the surface reaction CH2NH* → CH2* + NH* on θ-phase CuAl2(101) (Al/Cu termination) was studied in rev-vdW-DF2 (remark: not checked against measurements), where its reaction energy (each species adsorbed separately) equals -0.33 eV.

Within r2SCAN+rVV10, the reaction Ge-Ge + NH3 → Ge-NH2 + H-Ge of one molecule with one Ge-Ge bond in GeSe glass (at one representative 2.47 Å bond, attacked Ge coordinated to 2 Se and 2 Ge, leaving Ge coordinated to 2 Se and 2 Ge at 91°, 102° and 151° to that bond) (remark: this method missed its lab check on reaction energies; a learned potential made the glass) is found to have a reaction energy (from the free gas and the empty glass, negative if favourable) of 1.75 eV.

Within r2SCAN on r2SCAN+rVV10 geometries, the reaction Te-O + NH3 → Te-NH2 + H-O of one molecule with one Te-O bond in TeO2 glass (attack at the Te of one TeO4 unit, 1.99 Å bond taken as typical, leaving O shared by 2 Te with a bridging angle of 123°) (remark: the same calculation in r2SCAN+rVV10 missed its lab check on reaction energies; a learned potential made the glass; other bonds change too; the attacked bond doesn't fully break) is found to have a reaction energy (from the free gas and the empty glass, negative if favourable) of 1.02 eV.

Within RPBE//rev-vdW-DF2, CH3OH* → CH3* + OH* on C2H5-precovered Ru(0001) (5.9 C2H5/nm²) (cell cross-section 1.02 nm^2) (remark: not checked against measurements) is found to have a reaction energy (each species adsorbed separately) of 0.47 eV.

HCHO* dissociation to HCO* + H* on Cl/Rh(111) with 6.0 Cl atoms/nm² (cell cross-section 1.01 nm^2) was studied in optB88-vdW//rev-vdW-DF2 (remark: not checked against measurements), where its reaction energy (each species adsorbed separately) equals -0.37 eV.

The reaction Sn-O + HF → Sn-F + H-O of one molecule with one Sn-O bond in ZnSnO3 glass (single typical site, bond length 1.96 Å, target Sn coordination: 5 O, leaving O coordination: 1 Sn and 2 Zn, angles to the bond at O: 110°, 112°) was studied in rev-vdW-DF2 on r2SCAN+rVV10 geometries (remark: the same calculation in r2SCAN+rVV10 missed its lab check on reaction energies; a learned potential made the glass; other bonds change too; the search is unsure in glasses with a metal; the molecule falls apart with no barrier; the attacked bond doesn't fully break; includes a lasting rearrangement of the glass), where its reaction energy (from the free gas and the empty glass, negative if favourable) equals -0.45 eV.

Within r2SCAN on r2SCAN+rVV10 geometries, the reaction Si-C + HBr → Si-Br + H-C of one molecule with one Si-C bond in organosilicate glass (SiCOH) with CH2 as a quarter of its bridges (modelled as Si32C16O48H32) (lowest found in a search over such bonds) (remark: the same calculation in r2SCAN+rVV10 missed its lab check on reaction energies; the glass is a bond-switching model) is found to have a reaction energy (from the free gas and the empty glass, negative if favourable) of -0.87 eV.

Within r2SCAN+rVV10, the reaction Si-Si + HCl → Si-Cl + H-Si of one molecule with one Si-Si bond in hydrogenated amorphous silicon, with 10% H (modelled as H12Si108) (mean over 3 typical bonds) (remark: this method missed its lab check on reaction energies; a learned potential made the glass; some cells of the glass have a lower form; many such bonds gave no path; at some sites the attacked bond doesn't fully break) is found to have a reaction energy (from the free gas and the empty glass, negative if favourable) of 0.41 eV.